With HSE06, we obtain for Lu$_2$CuAu [Fm$\bar{3}$m] a calculated E$_{gap}$ of 0.0 eV.
With r²SCAN+rVV10, we obtain for NiCu$_4$ [I4/m] (biaxially strained by +2.4% in the (001) plane) an average volume per atom of 11 Å^3/atom.
With r²SCAN+rVV10, we obtain for NbP$_2$ [C2/m] (under uniaxial strain of +2.4% in the [010] direction) an average volume per atom of 16 Å^3/atom.
Calculations on Y3PtAl3Sn2 [P-62m] with optB88-vdW yield a near-Fermi-level density of states (DOS, window half-width ≈ 0.2 eV) of 0.537 states/eV per atom.
Calculations on NaGaGeSe$_4$ [I$\bar{4}$] with PBEsol yield an average electronic part of the relative permittivity of 6.127, a static refractive index n(0) averaged over directions of 2.475 and a birefringence Δn (n$_e$ − n$_o$) of -0.034.
Calculations on Nb3MoO6 [R3] with r²SCAN yield a mass per unit volume of 6.919 g cm⁻³, a mean nearest-neighbor separation of 2.092 angstrom, an a-axis lattice constant of 4.880 angstrom, a length of lattice vector c of 16.43 angstrom and an average nearest-neighbor distance at the 6-coordinate Nb site of 2.121 angstrom.
Calculations on Ca$_3$Cd$_2$Cu$_2$As$_4$ [P$\bar{3}$m1] with HISS yield an average volume per atom of 22 Å^3/atom.
Calculations on ZrPtS$_2$Se$_2$ [P3m1] with rVV10 (remark: without LO-TO splitting) yield a highest optical phonon frequency at Γ of 307 cm^-1.
With SevenNet-0+D3(BJ) (machine-learned potential), we obtain for TiSiO$_4$ [C222$_1$] (remark: without LO-TO splitting) a highest optical phonon frequency at Γ of 1126 cm^-1.
Calculations on BaAlAu$_2$Zn [I$\bar{4}$m2] with r²SCAN+SOC yield an average volume per atom of 23 Å^3/atom.
With OFR2, we obtain for TlHfS$_2$Cl [P2$_1$/m] (under uniaxial strain of +1.5% in the [010] direction) an average volume per atom of 26 Å^3/atom.
With WC, we obtain for ordered Mg$_{0.25}$Cd$_{0.75}$S$_{0.75}$Se$_{0.25}$ [P3m1] (biaxially strained by +1.2% in the (0001) plane) an average volume per atom of 26 Å^3/atom.
With PBEsol, we obtain for Sc$_4$Au$_3$Cd [R$\bar{3}$m] (at 3 GPa) a wavenumber of the lowest-lying optical phonon at the Brillouin zone centre (negative if imaginary) of 29.83 cm^-1.
With HISS, we obtain for YInGaAlN$_4$ [Pm] an average volume per atom of 13 Å^3/atom.
With r²SCAN, we obtain for RbTl2CO3F [P21/m] an electron effective mass of 0.88 m_e.
Calculations on Sr4O3 [P-43m] with BEEF-vdW yield an average volume per atom of 27 Å^3/atom.